Computed values

Formula	Case	Method	Remark	Result
a-GaZnO (Ga:Zn = 2:1)	9 O atoms (those within 4 Å of the defect) at an O vacancy (charge +2; the missing O was bonded to 1 Ga and 2 Zn; nearest metals Ga at 1.9 Å, Zn at 2.9 Å, Ga at 2.9 Å, Zn at 3.0 Å and Zn at 3.1 Å)	r2SCAN meta-GGA	not checked against measurements; a learned potential made the glass; without the cell's charged background, about 0.2 eV higher per unit of positive charge	initial-state contribution to the mean oxygen 1s binding-energy shift from the same atoms in the absence of the defect 0.16 eV
all-amorphous Al$_2$O$_3$-on-InGaZnO$_4$ stack	model's 2 O atoms bonded to one Al, one In and one Zn in the amorphous InGaZnO4 in a stack	PBEsol on HSE06 geometries	atoms' shifts narrowly missed their lab check; one small model of the interface	average initial-state binding-energy shift ΔE$_B$ of the O 1s level from its mean in the interior of the amorphous InGaZnO$_4$ -0.52 eV; minimum initial-state ΔBE(O 1s) vs. mean line in the a-InGaZnO$_4$ interior -1.09 eV; max initial-state ΔE$_B$(O 1s) relative to the average E$_B$ inside the amorphous InGaZnO$_4$ 0.05 eV